r²SCAN gives monoclinic SrCuAsSe<sub>3</sub> (P2<sub>1</sub>/m, no. 11) a ΔH<sub>f</sub> of -0.81 eV atom⁻¹.